{"formula": "TaMoS2Se2", "sg": "P-6m2, No. 187", "case": "phosphorus dopant on a sulfur site (PS), biaxially strained by -3% in the ordered crystal's own (0001) plane, 1 out of 8", "xc": "rev-vdW-DF2", "remark": "doubtful", "N(E) within ~0.4 eV of E_F [states/eV per atom]": 0.545}
{"formula": "Li2AuCd", "sg": "Fm-3m", "case": "neutral Au-on-Li antisite, 32-atom cell", "xc": "r²SCAN", "N(E) within ~0.4 eV of E_F [states/eV per atom]": 0.268}